Calculated properties

compound; symmetry; case; theory; result
CuGaTe2; Pm; +0.8% biaxial strain in the (001) plane; rMS-RPBEl; DOS within ~0.2 eV of E_F 0.034 states/eV per atom
NiCo2Ir2ZnGa2; P4mm; -; MACE-MPA-0 (machine-learned potential); volume 12.8 Å^3/atom
SiZr3O8; P-4m2; -; PBEsol; formation energy from the elements -3.07 eV per atom
Hf2O; P-3m1; -; LDA; volume 14.4 Å^3/atom
Cu4AgAl5; P4/mmm; -2.4% uniaxial strain along [110]; HSE06; "DOS within ~0.2 eV of E_F 0.248 states/eV per atom; axial stress under uniaxial loading (tensile positive) -2.768 GPa"
GeTiO3; P4mm; at 4 GPa; SevenNet-l3i5 (machine-learned potential); volume 12.7 Å^3/atom
AgMnZnAsTe4; I-4; -; BEEF-vdW; volume 33.2 Å^3/atom
BaAg2O2; I4_1/amd; -; r2SCAN; calculated direct gap E_g,dir 2.160 eV
Zr2IrNiGe4; Pm; +3% uniaxial strain along [001]; MS0; DOS within ~0.2 eV of E_F 0.344 states/eV per atom
C4Cl6; C2/m; -; LDA; hole conductivity effective mass (directional harmonic mean) 2.080 m0
Sc6In2N; Fm-3m; -1.5% biaxial strain in the (111) plane; r2SCAN; volume 19.9 Å^3/atom
Sr3In2O6; I4/mmm; -; TM; "lowest photon energy hν with α ≥ 10 μm⁻¹ 3.641 eV; optical reflectance for 589 nm light 14.82 %; RI at 589 nm 2.205; imaginary part of the refractive index at 589 nm 0.286; RI at 193 nm 2.264; imaginary part of the refractive index at 193 nm 1.012"